r2SCAN gives L12 PtNi3 (+2% biaxial strain in the (110) plane, other dimensions held) a ⟨d_NN⟩ of 2.562 Å, a minimum distance from Pt to its nearest neighbors of 2.562 Å and a maximum first-shell Pt–neighbour separation r_max of 2.613 Å.
r2SCAN gives zinc-blende GaSb (F-43m) (+1.5% shear strain between [110] and [001]) a ⟨d_NN⟩ of 2.648 Å, a minimum distance from Sb to its nearest neighbors of 2.648 Å and a maximum first-shell Sb–neighbour separation r_max of 2.664 Å.
r2SCAN gives Na1 P1 Te2 Zr2 (R-3m) (on the lattice of NaZr2AsTe2) a ⟨d_NN⟩ of 2.866 Å and an average of the 6 shortest interatomic distances from the P site of 2.670 Å.
r2SCAN+D3(BJ) gives SnS2 (R-3m) (+1.6% biaxial strain in the (0001) plane, other dimensions held) a ⟨d_NN⟩ of 2.586 Å, a minimum distance from Sn to its nearest neighbors of 2.586 Å and a maximum first-shell Sn–neighbour separation r_max of 2.587 Å.
r2SCAN predicts that Al2 As1 Ga1 P2 (P3m1) (+2.25% biaxial strain in the (0001) plane, other dimensions held) has a ⟨d_NN⟩ of 2.404 Å, a minimum distance from As to its nearest neighbors of 2.457 Å and a maximum first-shell As–neighbour separation r_max of 2.471 Å.
r2SCAN predicts that Nb1 Ru2 Ti1 (P4/mmm) (+1.2% shear strain between [100] and [001]) has a ⟨d_NN⟩ of 2.682 Å, a minimum distance from Ru to its nearest neighbors of 2.682 Å and a maximum first-shell Ru–neighbour separation r_max of 2.713 Å.
r2SCAN gives Al2 Ca2 Cd3 Ga2 Zn1 (C2) (+2.25% shear strain between [001] and [010]) a ⟨d_NN⟩ of 2.716 Å, a minimum distance from Ca to its nearest neighbors of 3.213 Å and a maximum first-shell Ca–neighbour separation r_max of 3.775 Å.
PBEsol gives Ag1 Ir1 Si2 Zn4 (P-6m2) (on the lattice of IrRhZn4Si2) a ⟨d_NN⟩ of 2.471 Å and an average of the 11 shortest interatomic distances from the Ag site of 2.635 Å.
PBEsol gives As1 Bi2 N1 (P4/mmm) (on the lattice of Y2AsN) a ⟨d_NN⟩ of 2.679 Å and an average of the 6 shortest interatomic distances from the Bi site of 2.685 Å.
r2SCAN predicts that Rh2IrSb (I4/mmm) (on the lattice of Rh2CoSb) has a ⟨d_NN⟩ of 2.698 Å and an average of the 12 shortest interatomic distances from the Ir site of 2.748 Å.
r2SCAN+rVV10 predicts that SnCdTe2 (P3m1) (on the lattice of SnZnTe2) has a ⟨d_NN⟩ of 2.782 Å and an average of the 4 shortest interatomic distances from the Cd site of 2.727 Å.
HSE06+D3 gives tellurium disulfide (R-3m) (-3% biaxial strain in the (0001) plane, other dimensions held) a ⟨d_NN⟩ of 2.628 Å, a minimum distance from S to its nearest neighbors of 2.628 Å and a maximum first-shell S–neighbour separation r_max of 2.628 Å.
HSE06 predicts that O6 Ru1 Sc1 Sr2 (Fm-3m) (on the lattice of Ba2ScRuO6) has a ⟨d_NN⟩ of 2.150 Å and an average of the 12 shortest interatomic distances from the Sr site of 2.869 Å.
HSE06 gives LiRuF6 (P312) (+3% biaxial strain in the (11-20) plane, other dimensions held) a ⟨d_NN⟩ of 1.892 Å, a minimum distance from Ru to its nearest neighbors of 1.856 Å and a maximum first-shell Ru–neighbour separation r_max of 1.861 Å.
r2SCAN predicts that Bi6 Ca1 In3 Sr2 (C2/m) (+3% shear strain between [001] and [010]) has a ⟨d_NN⟩ of 3.380 Å, a minimum distance from Sr to its nearest neighbors of 3.499 Å and a maximum first-shell Sr–neighbour separation r_max of 3.643 Å.
PBEsol predicts that mercuric fluorosilicate (R-3) (on the lattice of HgGeF6) has a ⟨d_NN⟩ of 1.784 Å and an average of the 6 shortest interatomic distances from the Si site of 1.707 Å.
r2SCAN gives AuCoP (P4/nmm) (on the lattice of RhCoP) a ⟨d_NN⟩ of 2.218 Å and an average distance from the Au site to its first coordination shell of 2.355 Å.
r2SCAN+D3(BJ) gives Br3 Hg1 Li1 (C2/m) (+1% biaxial strain in the (001) plane, other dimensions held) a ⟨d_NN⟩ of 2.601 Å, a minimum distance from Li to its nearest neighbors of 2.595 Å and a maximum first-shell Li–neighbour separation r_max of 2.768 Å.
r2SCAN predicts that B1 scandium monoselenide (+2% biaxial strain in the (001) plane, other dimensions held) has a ⟨d_NN⟩ of 2.730 Å, a minimum distance from Sc to its nearest neighbors of 2.730 Å and a maximum first-shell Sc–neighbour separation r_max of 2.785 Å.
r2SCAN predicts that BaRhCoP2 (I-4m2) (on the lattice of BaRhCoAs2) has a ⟨d_NN⟩ of 2.537 Å and an average of the 4 shortest interatomic distances from the P site of 2.299 Å.
PBEsol predicts that Ag1 Al4 (C2/m) (on the lattice of AgZn4) has a ⟨d_NN⟩ of 2.684 Å and an average of the 12 shortest interatomic distances from the Al site of 2.739 Å.
r2SCAN gives ordered HgSe0.8Te0.2 (R3m) (+2.4% uniaxial strain along [0001], other dimensions held) a ⟨d_NN⟩ of 2.713 Å, a minimum distance from Se to its nearest neighbors of 2.679 Å and a maximum first-shell Se–neighbour separation r_max of 2.719 Å.
r2SCAN gives As3 Ga1 In3 Sb1 (Amm2) (+3.6% biaxial strain in the (100) plane, other dimensions held) a ⟨d_NN⟩ of 2.641 Å, a minimum distance from In to its nearest neighbors of 2.690 Å and a maximum first-shell In–neighbour separation r_max of 2.887 Å.
r2SCAN predicts that AgBS2 (C2/m) (on the lattice of AgBSe2) has a ⟨d_NN⟩ of 2.060 Å and an average distance from the S site to its first coordination shell of 1.964 Å.